PET-OMAD-S (machine-learned potential) run on tetragonal Mg5STe4 [I-4m2] finished: C44 = 16.76 GPa, Poisson's ratio from the Hill-averaged bulk and shear moduli = 0.353, longitudinal sound speed in the polycrystalline material = 3.894 km s⁻¹, aggregate shear-wave velocity V_S = 1.855 km s⁻¹, Debye characteristic temperature from elastic data = 198.1 K
GGA-PBEsol run on cubic CuZnGe [F-43m] finished: C44 = 40.63 GPa, orientationally averaged unscreened plasma frequency = 8.142 eV, direction-averaged ρλ = 8.658 10⁻¹⁶ Ω m², Poisson's ratio from the Hill-averaged bulk and shear moduli = 0.362, longitudinal sound speed in the polycrystalline material = 4.380 km s⁻¹, aggregate shear-wave velocity V_S = 2.035 km s⁻¹
MACE-MPA-0 (machine-learned potential) run on CuNi4Zn5 [P4/mmm] finished: C44 = 98.25 GPa, Poisson's ratio from the Hill-averaged bulk and shear moduli = 0.334, longitudinal sound speed in the polycrystalline material = 4.933 km s⁻¹, aggregate shear-wave velocity V_S = 2.462 km s⁻¹, Debye characteristic temperature from elastic data = 356.5 K
PET-MAD-S 1.6 (machine-learned potential) run on trigonal MgHgTe2 [P3m1] finished: C44 = 11.65 GPa, Poisson's ratio from the Hill-averaged bulk and shear moduli = 0.335, longitudinal sound speed in the polycrystalline material = 3.122 km s⁻¹, aggregate shear-wave velocity V_S = 1.555 km s⁻¹, Debye characteristic temperature from elastic data = 159.3 K
MACE-MPA-0 (machine-learned potential) run on rhombohedral Sr2PtRh3 [R-3m] finished: C44 = 47.03 GPa, Poisson's ratio from the Hill-averaged bulk and shear moduli = 0.300, longitudinal sound speed in the polycrystalline material = 4.261 km s⁻¹, aggregate shear-wave velocity V_S = 2.279 km s⁻¹, Debye characteristic temperature from elastic data = 280.8 K
PET-MAD-S 1.6 (machine-learned potential) run on tetragonal RbLi2F3 [I4/mmm] finished: C44 = 20.96 GPa, Poisson's ratio from the Hill-averaged bulk and shear moduli = 0.317
SevenNet-0 (machine-learned potential) run on RbNaTe [P4/nmm] (remark: doubtful: it relaxed to a cell whose proportions differ from the given one's by over 8%) finished: C44 = 7.81 GPa, Poisson's ratio from the Hill-averaged bulk and shear moduli = 0.297, longitudinal sound speed in the polycrystalline material = 2.572 km s⁻¹, aggregate shear-wave velocity V_S = 1.381 km s⁻¹, Debye characteristic temperature from elastic data = 136.2 K
PET-OMat-S (machine-learned potential) run on tetragonal ScCuMnGe2 [I-4m2] finished: C44 = 39.86 GPa, Poisson's ratio from the Hill-averaged bulk and shear moduli = 0.344, longitudinal sound speed in the polycrystalline material = 4.892 km s⁻¹, aggregate shear-wave velocity V_S = 2.387 km s⁻¹, Debye characteristic temperature from elastic data = 315.2 K
PET-OMat-S (machine-learned potential) run on tetragonal Mn2FeZn [P4/mmm] (remark: doubtful: it relaxed to a cell whose proportions differ from the given one's by over 8%) finished: C44 = 110.3 GPa, Poisson's ratio from the Hill-averaged bulk and shear moduli = 0.233, longitudinal sound speed in the polycrystalline material = 4.565 km s⁻¹, aggregate shear-wave velocity V_S = 2.693 km s⁻¹, Debye characteristic temperature from elastic data = 382.7 K
LDA run on LaZn [Pm-3m] finished: C44 = 40.82 GPa, Poisson's ratio from the Hill-averaged bulk and shear moduli = 0.299, longitudinal sound speed in the polycrystalline material = 3.659 km s⁻¹, aggregate shear-wave velocity V_S = 1.960 km s⁻¹, Debye characteristic temperature from elastic data = 225.3 K
LDA run on cubic RuCuGa2 [Fm-3m] finished: C44 = 78.25 GPa, Poisson's ratio from the Hill-averaged bulk and shear moduli = 0.437
PET-OMat-S (machine-learned potential) run on Li2ZnSnTe4 [I-42m] finished: C44 = 12.76 GPa, Poisson's ratio from the Hill-averaged bulk and shear moduli = 0.308, longitudinal sound speed in the polycrystalline material = 3.001 km s⁻¹, aggregate shear-wave velocity V_S = 1.581 km s⁻¹, Debye characteristic temperature from elastic data = 165.8 K